Crystal & Space group & Functional & Heat of formation [eV per atom] \\
\hline
BeSiTa & P63/mmc & r²SCAN & -0.29 \\